Computed values

triclinic CdCl6FeK2 (space group P-1) | r2SCAN+U+rVV10 | 3p-projected electron count per Cl site in the occupied bands: 5.7 | barycentre of the filled part of the Cl 3p band referenced to the valence band edge E_v: -2.30 eV
tetragonal Au2CaZn2 (space group I4/mmm) | r2SCAN | 5d-projected electron count per Au site in the occupied bands: 9.8 | barycentre of the filled part of the Au 5d band referenced to the Fermi energy: -4.99 eV | 3d-projected electron count per Zn site in the occupied bands: 10 | barycentre of the filled part of the Zn 3d band referenced to the Fermi energy: -7.61 eV